* C15 ZrV2 (space group Fd-3m), neutral Zr vacancy, 24-atom cell: DFT-r2SCAN electronic density of states near the Fermi level (within about 0.4 eV) 1.378 states/eV per atom
* orthorhombic Au₂P₂Si (space group Cmcm, No. 63): DFT-PBE electronic density of states near the Fermi level (within about 0.4 eV) 0.320 states/eV per atom
* monoclinic Ag₅CuSn₂ (space group Pm, No. 6), Cd_Sn center (site 4 of 4), with 12.5% cadmium: DFT-PBEsol electronic density of states near the Fermi level (within about 0.4 eV) 0.277 states/eV per atom
* hexagonal BiPd (space group P6₃/mmc, No. 194): DFT-PBEsol electronic density of states near the Fermi level (within about 0.4 eV) 0.478 states/eV per atom
* hafnium indium carbide MAX phase (space group P6₃/mmc, No. 194), V_In× center, 32-atom host supercell: DFT-PBEsol electronic density of states near the Fermi level (within about 0.4 eV) 0.382 states/eV per atom
* tetragonal ordered Cs₀.₅Rb₀.₅Os₂O₆ (space group I4̄m2, No. 119), V_O× center (site 2 of 2), 36-atom host supercell: DFT-r2SCAN electronic density of states near the Fermi level (within about 0.4 eV) 0.517 states/eV per atom
* cubic ordered K₀.₇₅Li₀.₂₅ (space group Fm3̄m, No. 225): DFT-r2SCAN electronic density of states near the Fermi level (within about 0.4 eV) 0.675 states/eV per atom, mixing energy relative to K and Li in the Im3̄m structure 99.08 meV atom⁻¹
* trigonal CaSb₂Zn₂ (space group P3̄m1, No. 164): DFT-PBEsol electronic density of states near the Fermi level (within about 0.4 eV) 0.064 states/eV per atom
* TaNb3 (space group Fm-3m): DFT-PBE electronic density of states near the Fermi level (within about 0.4 eV) 1.387 states/eV per atom
* L10 GaMn, Mo_Mn center, 25% Mo doping, +1.5% biaxial strain in the (001) plane: DFT-PBE electronic density of states near the Fermi level (within about 0.4 eV) 0.532 states/eV per atom, spin polarization near the Fermi level -16.45 %, total spin magnetic moment of the cell 8.992 Bohr magnetons, maximum atom-resolved spin moment 2.870 Bohr magnetons
* NiAl3 (space group Cmmm), neutral Ni vacancy, 48-atom cell: DFT-PBE electronic density of states near the Fermi level (within about 0.4 eV) 0.409 states/eV per atom
* rhombohedral CGeSi₂ (space group R3m, No. 160), Sb_Si center (3-fold site), with 12.5% antimony: TPSS electronic density of states near the Fermi level (within about 0.4 eV) 0.206 states/eV per atom
* rhombohedral NOTiZr (space group R3m, No. 160): LAK electronic density of states near the Fermi level (within about 0.4 eV) 0.396 states/eV per atom
* monoclinic ordered Ta₀.₅Nb₀.₅As₀.₂₅P₀.₇₅ (space group C2, No. 5): vdW-DF-cx electronic density of states near the Fermi level (within about 0.4 eV) 0.219 states/eV per atom
* ThNi2B2C (space group Fmmm): DFT-r2SCAN electronic density of states near the Fermi level (within about 0.4 eV) 0.503 states/eV per atom
* filled skutterudite Fe₄LaP₁₂: DFT-PBEsol electronic density of states near the Fermi level (within about 0.4 eV) 0.304 states/eV per atom